Calculated properties

[LAK ΔSCF on r²SCAN geometries] amorphous InGaZnO4 (a-InGaZnO4), Zn atom (with a share of the trapped electrons; neighbours O at 1.94, 2.00 and 2.20 Å; nearest metal In at 2.67 Å; 1.86 Å from the defect) at an O vacancy (charge 0; the missing O was bonded to 2 In, 1 Ga and 1 Zn; nearest metals In at 1.8 Å, Zn at 1.9 Å, Ga at 2.2 Å, In at 2.7 Å and Zn at 3.2 Å) (remark: not checked against measurements; a learned potential made the glass): Zn 2p core-level shift (CLS) from the mean Zn binding energy in the pristine film = -0.16 eV